* V_O in a-In-Ga-Zn-O (In:Ga:Zn = 5:1:6), n = 27 electron-trap sites, E_F = E_CBM: r2SCAN meta-GGA (remark: a learned potential made the glass; not checked against measurements) fraction of sites with thermodynamically stable charge state +2 89 %, fraction of sites with thermodynamically stable charge state 0 11 %
* zinc-blende SiGe (F-43m), interstitial H, an ordered alloy, net spin 1 μB at charge 0 and 0 μB at charge -1: r2SCAN meta-GGA (remark: one charge is never the lowest (negative U); depends on the cell's size; such values missed their lab check) effective harmonic phonon energy of the q = 0 potential energy curve in the 0/-1 configuration coordinate diagram 17 meV, relaxation energy in charge state -1, from the equilibrium geometry of charge state 0 0.08 eV, electron–phonon coupling strength (Huang–Rhys factor) in charge state -1, from the geometry of charge state 0 4.4, effective harmonic phonon energy of the q = -1 potential energy curve in the 0/-1 configuration coordinate diagram 19 meV, spectral width of the emission at T = 0 K (e⁻ capture, initial q = 0) 0.10 eV
* rhombohedral Pd15P2 (#148), r2SCAN lattice parameters and atomic positions: r2SCAN + Boltzmann transport with a constant relaxation time (remark: this method missed its lab check on Hall coefficients for a constant mean free path; the mean Hall coefficient's sign depends on the scattering that is assumed) ordinary Hall coefficient R_0 at 295 K in a weak field parallel to a (negative for electron-like carriers) -5.77 ×10⁻¹⁰ m³/C, ordinary Hall resistivity per unit field ρ_H/B at 295 K for weak B along c (negative for electron-like conduction) -4.96 ×10⁻¹⁰ m³/C, 295 K ordinary Hall coeff. (low field, avg. over directions, − for electrons, + for holes) -5.50 ×10⁻¹⁰ m³/C
* initially bare monoclinic HfO2(-111), then modified (O replaced by 2 Br: 3.1 per nm²), recoil ejection of Br from the surface, outermost Br coordinated to 1 Hf of the surface, kicked straight out along the normal, lateral cell area 1.31 nm², 0 K: r2SCAN molecular dynamics (remark: not checked against measurements; the fragment may still share charge with the slab where its flight was stopped) threshold recoil energy 4.82 eV, ratio of threshold recoil energy to frozen-atom removal energy 0.98
* gas-phase reaction Ga(SiMe3)Cl2 → GaCl2 + SiMe3: CCSD(T)//PBE0-D3(BJ) (remark: not checked against measurements) bond dissociation enthalpy, ΔH_298 310.0 kJ mol⁻¹
* the reaction NH3* + F* → NH2* + HF* on Mo(321) precovered with 7.2 F per nm², 1.11 nm² cell: r2SCAN+rVV10//rev-vdW-DF2 (remark: the same calculation in rev-vdW-DF2 missed its lab check on clean surfaces' barriers; an adsorbed state may be short-lived) reverse barrier referenced to the products adsorbed separately 0.38 eV
* CCCC(a) → CCC(a) + C(a), IrAl(110), Al/Ir termination: rev-vdW-DF2 (remark: not checked against measurements) surface reaction energy ΔE, each adsorbate in its own cell 0.90 eV
* gallium zinc oxide (amorphous, 1 Ga per 5 Zn), O atom (bonded to 2 Ga and 1 Zn; 2.94 Å from the defect) at an O vacancy (charge +2; the missing O was bonded to 1 Ga and 2 Zn; nearest metals Zn at 2.0 Å, Ga at 2.0 Å, Zn at 2.5 Å, Zn at 3.2 Å and Ga at 3.2 Å): LAK on r2SCAN geometries (remark: such values missed their lab check; a learned potential made the glass) ¹⁷O NMR quadrupolar coupling parameter C_Q 4.83 MHz
* the gas-phase dissociative ionization e⁻ + GaCl(OH)2 → GaCl(OH)⁺ + OH + 2 e⁻: ωB97M-V//ωB97X-D3(BJ) (remark: not checked against measurements) thermochemical onset at 0 K 12.20 eV
* (001)Si/SiO2 structure (model no. 2), O atom (bonded to 2 Si at 1.59 to 1.77 Å with an angle of 157°; 3.6 Å from the defect's centre; 1.9 Å into the amorphous SiO2 from the interface) at an O dangling bond (backed by one Si) (charge -1; 2.6 Å into the amorphous SiO2 from the interface) in a stack: PBEsol ΔSCF on HSE06 geometries (remark: atoms' shifts narrowly missed their lab check; one small model of the interface) change in the same atom's O 1s binding energy on introducing the defect -2.01 eV, O 1s core-level shift in the initial-state approximation, with respect to the same atom in the absence of the defect -1.75 eV, final-state (screening) contribution to the O 1s binding energy shift relative to the same atom in the defect-free structure -0.26 eV
* beta-Ga2O3 (C2/m), technetium substitutional on gallium, 6-fold O-coordinated Ga site, mean distance 2.00 Å, total magnetic moment 2 μB for q = +2 and 3 μB for q = +1: HISS (remark: such values missed their lab check) spectral width of the emission at T = 0 K (e⁻ capture, initial q = +2) 0.58 eV
* α-Al2O3 (#167), Fe-for-Al substitution (Fe_Al), charge -1, spin 2, about C1 symmetry, nucleus: Al with 6 O at 1.86 to 1.98 Å, 3.43 Å from the atom with the most spin: HSE06 hybrid DFT ²⁷Al C_Q -4.29 MHz, quadrupolar asymmetry parameter η_Q 0.39, N↑ − N↓ in the atom's Voronoi cell 0.003 electrons, local s-channel spin population (PAW-sphere projection) 0.001 electrons, atomic p spin population ρ_p (PAW sphere) 0.001 electrons, d-orbital spin population in the atom's PAW sphere 0.001 electrons
* Ir(EtCp)(cod) adsorbed on Si-terminated IrSi(011) (axes b < a < c), cod: 1,5-cyclooctadiene: rev-vdW-DF2 change in zero-point energy upon adsorption 0.02 eV, net adsorbate charge (Bader partitioning of the electron density) 0.33 e, work function change upon adsorption at one adsorbate per 1.57 nm² -1.60 eV, largest harmonic frequency of the adsorbed species 3147 1/cm
* gaseous BiF, name: bismuth monofluoride: ωB97M-V//ωB97X-D3(BJ) Bi(6p) character of the hole left by vertical ionisation 92 %, F(2p) character of the hole left by vertical ionisation 6 %, hole-orbital RMS radius (vertical ionisation) 1.7 Å
* interstitial Hf inside the layer in free-standing monolayer 1T-HfS2: dielectric-dependent range-separated hybrid r2SCAN (remark: a further charge may be stable) most stable charge state for E_F at midgap 2 e, highest accessible stable charge state q 2 e, most negative stable charge state 0.00 e
* amorphous InGaZnO4 generated with a cooling rate of 270 K/ps, Ga atom (bonded to 4 O; 3.09 Å from the defect) at interstitial H (charge -1; as H on metal; nearest metals Ga at 1.7 Å, In at 2.0 Å, In at 2.7 Å, Ga at 3.1 Å and Ga at 3.1 Å): r2SCAN meta-GGA (remark: such values missed their lab check; a learned potential made the glass; usually not the lowest form at this charge) ⁷¹Ga C_Q 14.9 MHz, η_Q 0.72
* Re(0001) with 1.0 Br per nm² on its terrace, etch step *ReBr2 + *Br → ReBr3(g) (the Re is an adatom, and takes Br from the terrace), 1.05 nm² cell: r2SCAN+rVV10 (remark: not checked against measurements; the initial surface has a lower form) reaction energy with the products still adsorbed 1.13 eV, ΔE_r to the lowest-energy adsorbed product found 0.88 eV
* one Na atom on free-standing monolayer 1H-MoTe2 with one Mo vacancy: r2SCAN+rVV10 (remark: this method missed its lab check) E_b at the lowest-energy site, relative to the free atom (positive = bound) 2.08 eV, energy of the transition state for crossing the sheet, with the free atom as zero -0.63 eV, E_f at the lowest-energy site (μ_Na = bulk Na) -0.95 eV, energy of the penetration transition state referenced to bulk Na 0.50 eV, energy relative to an adatom on the pristine sheet at its deepest site -0.97 eV, energy change from an adatom on the pristine sheet to the transition state for crossing the sheet 0.48 eV
* gas-phase reaction Zr(MeCp)F3 → Zr(MeCp)F2 + F: PBE0-D3(BJ) reactant Zr-F distance to the leaving group 1.914 Å, total WMBO to the leaving ligand 0.81, relaxed force constant of the bond that breaks 364 N/m, q_Bader(leaving ligand) in the reactant -0.71 e, ΔE_elec for dissociation into unrelaxed fragments 654 kJ mol⁻¹
* Bi-doped rutile TiO2 with 2 Bi replacing Ti and 1 O vacancy per 8 formula units, most stable ordering identified (Cm), optimized at zero stress, undistorted rutile axes labeled so that a ≤ b: DFT-LDA (remark: not checked against measurements; undoped rutile TiO2 comes out much too soft; includes local shifts around the defects) polar displacement parallel to a averaged over titanium sites 0.104 Å, average polar shift of Ti in the b direction 0.104 Å, average polar shift of Ti in the c direction 0.097 Å
* gaseous POCl, name: chlorooxophosphorus: ωB97X-D3(BJ) zero-point energy E_ZP 0.135 eV
* a-In–Ga–Zn–O with cation ratio In:Ga:Zn = 4:2:3, O atom (bonded to 3 In and 1 Zn; 2.91 Å from the defect) at interstitial H (charge +1; as a hydroxyl; nearest metals Zn at 2.4 Å, Zn at 2.5 Å, Ga at 2.6 Å, In at 2.7 Å and In at 2.8 Å): r2SCAN meta-GGA (remark: such values missed their lab check; a learned potential made the glass; the sign means little, as η is near 1) ¹⁷O NMR quadrupolar coupling parameter C_Q -0.87 MHz, η_Q 0.91
* TiN(100) (clean surface), reaction [C2H3O2]* + Ru(chd)(CO)3 → [C2H3O2]Ru(chd)(CO)2* + CO (Ru(chd)(CO)3 = tricarbonyl(1,3-cyclohexadiene)ruthenium) at a full inhibitor layer of acetic acid (bound by AcOH → C2H3O2* + ½ H2; 5.6 per nm²), less one molecule per cell,, 1.78 nm² surface unit cell, gas-phase pressure of 10 Pa: transition-state theory on optB88-vdW//r2SCAN+rVV10 (remark: not checked against measurements; from a constrained structure, not a true saddle; its electronic state is in doubt; with estimated vibrations) base-10 logarithm of the unimolecular rate constant from the adsorbed state in s⁻¹ at 250 °C -19.9
* the gas-phase reaction SbEt3 + H2O → SbEt2(OH) + C2H6: transition-state theory on r2SCAN-D4//PBE0-D3(BJ) (remark: not checked against measurements; the barrier from the reactants' complex may be much higher) lg(k′/s⁻¹) at 200 °C and 100 Pa coreactant partial pressure, pseudo-first-order -15.3, lg(k′/s⁻¹) at 300 °C and 100 Pa coreactant partial pressure, pseudo-first-order -12.2, lg(k′/s⁻¹) at 400 °C and 100 Pa coreactant partial pressure, pseudo-first-order -9.9